crystal, symmetry, case, method, remark, result
α-cristobalite SiO2(101) surface with 4.9 single silanol groups per nm², -, "band of the umbrella of CH3 bonded to O (3 modes per cell) at the reacting site before the step O-Hf(OMe)3* + H2O → O-Hf(OH)(OMe)2* + MeOH (earlier: Hf(OMe)4 monomer binds at O-H and loses OMe as MeOH), 1.6 nm² supercell", PBEsol, "not checked against measurements; rough, from few k-points", IR intensity per cell summed over both in-plane directions 5.0 km/mol
H in a subsurface interstice of ferromagnetic Co(0001), -, "most favorable subsurface site in the top 2.15 Å for the most weakly adsorbed atom at a coverage of 14.7 H atoms per nm² (7 per supercell), the rest left on the surface", rev-vdW-DF2, -, "max. host atom displacement (combined effect of all H in the cell) 0.09 Å; E_strain of the host lattice (whole cell, due to all H atoms) 0.16 eV"
near-interface hydrogen interstitial in a-HfO2/ML-WS2, -, "0.4 Å inside 1L WS2 from interface #1, 1 O neighbours at charge +1, 1 Hf neighbours at charge -1", HISS, one site in one model; one charge is only metastable; the same calculation in HSE06 missed its lab check, "Fermi level at the +1/0 charge-state crossover, relative to the monolayer WS2 VBM 4.19 eV"
A-La2O3, -, nickel at an interstitial site, DD-RSH-CAM, a lower state may be missing; less sure for a partly filled d or f shell; r2SCAN misplaces the host's 4f levels; a charge may not be stable; the host's gap may be too wide; this method missed its lab check, (−1/−2) CTL below the CBM 0.12 eV
Ru2Al3, I4/mmm, "self-supporting film (orientation (001), thickness 1.43 nm), slab of 10 atomic planes cleaved to leave Al 1.26 Å above the underlying Ru plane on each face, conduction along [110] at 300 K", PBEsol + non-self-consistent spin-orbit coupling on rescaled r2SCAN geometries, not checked against measurements, ballistic conductance per width G/W at -0.2 eV relative to the Fermi level 10.4 G₀/nm; ballistic conductance per width G/W at -0.1 eV relative to the Fermi level 9.49 G₀/nm; ballistic conductance per width G/W at +0.1 eV relative to the Fermi level 8.35 G₀/nm; ballistic conductance per width G/W at +0.2 eV relative to the Fermi level 7.78 G₀/nm
wurtzite AlN, -, "nitrogen vacancy adjacent to a silicon atom occupying an aluminum lattice site, spin state with total moment 1 μB for defect charge +3 and 0 μB for defect charge +2, metastable form of the defect at charge +3", r2SCAN, one charge is never the lowest (negative U); the pair isn't bound at some charges; one charge would lose its carrier to a band; from an extrapolated curve; such values missed their lab check, "reorganization energy in charge state +3, from the optimized geometry of charge state +2 1.01 eV; Huang–Rhys factor in charge state +3, starting from the geometry of charge state +2 28"
"amorphous multicomponent oxide with In, Ga and Zn cations in a mole ratio of 10:1:1", -, "In atom (neighbours O at 2.08, 2.15, 2.22, 2.24 and 2.62 Å; nearest metal In at 3.13 Å; 3.65 Å from the defect) with the most spin in its sphere at an O vacancy (charge +1; the missing O was bonded to 3 In; nearest metals In at 2.2 Å, In at 2.3 Å, In at 2.8 Å, Zn at 3.6 Å and In at 3.7 Å)", r2SCAN, not checked against measurements; a learned potential made the glass; it may ionize in a larger cell; this method's Ga and In couplings were 30 to 70% too small in two measured radicals; the isotropic part lacks core polarization; this form is never the stable one in HSE06, isotropic part of the ¹¹⁵In hyperfine tensor 2826 MHz; weakest principal hyperfine coupling to the indium-115 nucleus 2769 MHz; principal ¹¹⁵In hyperfine coupling constant of intermediate magnitude 2773 MHz; ¹¹⁵In hyperfine coupling tensor principal component (largest in magnitude) 2934 MHz
near-interface oxygen vacancy in the a-Al2O3/SnO(001) stack, -, "6.0 Å into the amorphous Al2O3 from interface 1, total charge 0, reaction: the O vacancy + H2 → 2 H on its cations", RPBE, one path at one site in one model; not checked against measurements, "EIS relative to neutral site + H2(g) 0.58 eV; ETS relative to neutral site + H2(g) 1.13 eV; final-state energy, EFS, with the bare neutral site and H2 in the gas phase as the energy zero -0.69 eV"
rutile TiO2, P42/mnm, "nickel atom occupying a titanium lattice site, defect charge +1, electron spin 1/2, point symmetry ~C1", DD-PBE0 on HSE06 geometries, this charge is never the stable one; the ground state is unsure, sum of Ni atomic spin populations 0.01 electrons; sum of O atomic spin populations 1.05 electrons; sum of Ti atomic spin populations -0.05 electrons
h-BN, -, "boron antisite on the nitrogen site adjacent to a boron antisite on the nitrogen site, at the measured lattice, charge -2, atom: N with 3 B at 1.38 to 1.44 Å, 2.5 Å from the defect", r2SCAN, -, net Bader charge on N in the ground state -2.24 e; Bader charge difference Δq of N (defective minus pristine crystal) -0.02 e
amorphous Ga-Zn oxide (Ga:Zn = 1:5), -, "Zn atom (bonded to 3 O; to 5 O without the defect; 3.62 Å from the defect) at an O vacancy (charge +2; the missing O was bonded to 2 Ga and 1 Zn; nearest metals Zn at 2.3 Å, Ga at 2.9 Å, Ga at 2.9 Å, Zn at 3.0 Å and Zn at 3.2 Å)", HSE06 on r2SCAN geometries, "such values missed their lab check; a learned potential made the glass; includes a lasting rearrangement of the glass; the sign means little, as η is near 1", ⁶⁷Zn C_Q -50.6 MHz
2H-WSe2, P63/mmc, "oxygen atom occupying a selenium lattice site adjacent to a niobium atom occupying a tungsten lattice site, 2H polytype, at the measured lattice, charge -1, Cs symmetry, local vibrational mode: the 2nd highest of 5", HSE06, -, harm. freq. 502 1/cm
the fifth transition state in the aqueous cleavage of the Si-N bond of Si(NH2)2(OH)-NHSiH3 (a cluster model of silicon nitride) by H3PO4, -, "3 further explicit waters, etchant at 1 mol/L, associative path; at this point: Si-N breaks", ωB97M-V/SMD//B3LYP-D4, -, WBI(Si–N_leaving) 0.05; intrinsic atomic orbital partial charge on the central silicon atom 1.83 e; IAO charge on the leaving N -1.03 e
"CH2NH2(ads) → CH2(ads) + NH2(ads) on ScSi(010) (Sc/Si termination, cell axes c < a < b)", -, -, RPBE//rev-vdW-DF2, not checked against measurements, reaction energy with each species adsorbed separately -0.46 eV
"amorphous multicomponent oxide with In, Ga and Zn cations in a mole ratio of 4:1:1", -, "O atom (bonded to 4 In; 3.16 Å from the defect) at an O vacancy (charge +2; the missing O was bonded to 3 In; nearest metals In at 2.3 Å, In at 2.4 Å, In at 2.8 Å, In at 3.6 Å and In at 3.6 Å)", r2SCAN, such values missed their lab check; a learned potential made the glass; includes a lasting rearrangement of the glass, C_Q (e²qQ/h) of ¹⁷O 2.30 MHz; ηQ 0.75
low-density a-InGaZnO4 model with ρ = 5.53 g·cm⁻³, -, "Zn atom (neighbours O at 1.94 and 1.97 Å; H at 1.64 Å; nearest metal Zn at 2.45 Å; 1.45 Å from the defect) at an O vacancy holding one H (charge 0; as H on metal; the missing O was bonded to 1 In and 2 Zn; nearest metals Zn at 1.5 Å, Zn at 2.2 Å, In at 2.3 Å, Ga at 3.0 Å and Zn at 3.4 Å)", r2SCAN, not checked against measurements; a learned potential made the glass; it may ionize in a larger cell; the isotropic part lacks core polarization; this form is never the stable one in HSE06, isotropic ⁶⁷Zn hyperfine coupling constant 148 MHz; ⁶⁷Zn HFC tensor principal value of least magnitude 134 MHz; intermediate-magnitude principal value of the ⁶⁷Zn hyperfine tensor 139 MHz; ⁶⁷Zn hyperfine principal value (largest in magnitude) 170 MHz